Computed values

Measurements on Sc2S3 (Fddd) find a band gap of 2.8 eV. At the DFT-HSE06 level, Sc₂S₃ (C2/m, monoclinic) shows a calculated band gap of 1.84 eV.